Simulation summary

| compound | symmetry | system | functional | remark | transition level above the valence band top at -2% biaxial strain in the (001) plane (+1/0) [eV] |
|---|---|---|---|---|---|
| ZrSiO₄ | I4₁/amd | yttrium-fluorine pair (Y_Zr–F_O), ground-state structure at each charge state q | hybrid DFT (HSE06) | the supercell may bias an open shell's anisotropy; a charge isn't stable at this strain; not checked against measurements | -0.003 |